Calculated properties

At the DFT-r2SCAN level, tetragonal BaBi$_{2}$Ga in #139 shows a mean atomic volume of 34 Å^3/atom.